Computed values

With DFT-r2SCAN, we obtain for MgPt4ZnGa2 in R-3m an interband ε2 (3 eV) of 11 and an interband ε2 (5 eV) of 5.7.
Calculations on InZn<sub>7</sub>Ba<sub>2</sub> in P-4m2 with DFT-r2SCAN yield an interband ε2 (3 eV) of 9.2 and an interband ε2 (5 eV) of 4.1.
With DFT-r2SCAN, we obtain for PdMoZrHf in P4mm an interband ε2 (0.5 eV) of 64, an interband ε2 (0.75 eV) of 53, an interband ε2 (1 eV) of 44, an interband ε2 (1.25 eV) of 33, an interband ε2 (1.5 eV) of 25 and an interband ε2 (2 eV) of 23.
Calculations on ZrNiS<sub>2</sub> in Pnma with DFT-r2SCAN yield an interband ε2 (0.5 eV) of 9.4, an interband ε2 (0.75 eV) of 25, an interband ε2 (1 eV) of 23, an interband ε2 (1.25 eV) of 19, an interband ε2 (1.5 eV) of 17 and an interband ε2 (2 eV) of 12.
Calculations on CoLuC<sub>2</sub> in Amm2 with DFT-r2SCAN yield an interband ε2 (3 eV) of 12 and an interband ε2 (5 eV) of 5.6.
With DFT-r2SCAN, we obtain for MoAl3 in Immm an interband ε2 (0.5 eV) of 20, an interband ε2 (0.75 eV) of 12, an interband ε2 (1 eV) of 12, an interband ε2 (1.25 eV) of 9.5, an interband ε2 (1.5 eV) of 9.2 and an interband ε2 (2 eV) of 21.
With DFT-r2SCAN, we obtain for Sn<sub>3</sub>Mg<sub>4</sub>Ca in P4/mmm an interband ε2 (0.5 eV) of 2.8, an interband ε2 (0.75 eV) of 2.6, an interband ε2 (1 eV) of 3.6, an interband ε2 (1.25 eV) of 6.4, an interband ε2 (1.5 eV) of 11 and an interband ε2 (2 eV) of 21.
With DFT-r2SCAN, we obtain for BiIn<sub>6</sub> in R-3 an interband ε2 (3 eV) of 6.4 and an interband ε2 (5 eV) of 1.6.